Computed values

Within r2SCAN on HSE06 geometries, the (Ta_Hf–S_O) defect complex in baddeleyite-type hafnia (charge 0, spin 1/2, on the O site with 3 Hf at a mean 2.08 Å, about C1 symmetry, nucleus: Ta with 6 O at 2.08 to 2.21 Å and 1 S at 2.32 Å, part of the defect and with the most spin) (remark: transition-metal guests' couplings missed their lab check; the orbital term is left out, and may be large; the isotropic part lacks core polarization; in a test radical the isotropic part was over 25% off the all-electron value) is found to have a ¹⁸¹Ta anisotropic hyperfine parameter b (A∥ = a + 2b) of -45.7 MHz.